{"formula": "OsAl", "sg": "Pm-3m", "case": "Cd on Os's site", "xc": "r2SCAN", "q_Bader(Cd) [e]": -0.43, "local magnetic moment on Cd [μ_B]": 0, "relaxation volume [Å^3]": 6.1, "nearest Cd–Al separation [Å]": 2.73, "nearest Cd–Os separation [Å]": 2.98}
{"formula": "AlN", "sg": "P6_3mc", "case": "cleavage fracture on a (10-10) plane decorated with Cd_Al substitutional defects, wurtzite (B4), planar density of Cd: 1.62 at./nm² (1 per 4 planar primitive cells), electrically neutral cell, cut through the 1.79 Å interlayer gap, termination: Al and N on both sides, Cd on the relaxed post-cleavage surface", "xc": "r2SCAN", "q_Bader(Cd) [e]": 0.97, "nearest Cd–N separation [Å]": 2.18, "height of cadmium relative to the outermost substrate atom [Å]": 0.17, "local magnetic moment on Cd [μ_B]": 0.00}